According to PBEsol on r2SCAN geometries, Al substituted at the Ti position in non-crystalline Ru50Ti50 (averaged over the different sites) (remark: not checked against measurements; a learned potential made the glass; only 1 site gave a value) has an E_sub (vs. bulk Al and bulk Ti) of -0.24 eV.
According to BEEF-vdW on rescaled rev-vdW-DF2 geometries, Cl in place of one Ru atom 4.3 Å below the Al-terminated RuAl(100) surface (remark: the same calculation in rev-vdW-DF2 missed its lab check on pure metals) has a Cl-for-Ru substitutional energy with μ(Cl) = E(HCl, gas) − ½E(H2, gas) and μ(Ru) = E(solid Ru) per atom of 3.64 eV.
At the rev-vdW-DF2 level, one Pd atom filling a single Ni vacancy 4.0 Å beneath the Ni/Si-terminated (111) facet of NiSi (shortest axis b, longest axis c) (remark: this method missed its lab check on pure metals) shows an energy to replace one nickel atom with palladium, using solid palladium and ferromagnetic solid nickel as reservoirs of 0.23 eV.
According to BEEF-vdW on rescaled rev-vdW-DF2 geometries, one sulfur atom incorporated on the cobalt sublattice of CoSi2 at 0.7 Å below the silicon-terminated (111) face (optimized geometry has S off its nominal site) (remark: the same calculation in rev-vdW-DF2 missed its lab check on pure metals; the thin clean slab is slightly more stable with its upper planes slid) has an E_f(S_Co) referenced to H2S(g) − H2(g) and to FM bulk Co of 0.58 eV and an E_segr from a like site at 3.8 Å depth to this site (negative if exothermic) of -1.61 eV.